{"formula": "oxygen-vacancy–nitrogen complex near the interface of o-HfO2(100) grown on a-SiO2", "case": "0.3 Å into the orthorhombic HfO2 from interface 1", "xc": "r2SCAN meta-GGA", "remark": "one site in one model; the defect moves or rebonds away from this site; includes a wider rearrangement of the stack; the same calculation in HSE06 missed its lab check", "ε(+5/0) − E_VBM (orthorhombic HfO2) [eV]": 1.33, "ε(+5/-1) − E_VBM (orthorhombic HfO2) [eV]": 1.35}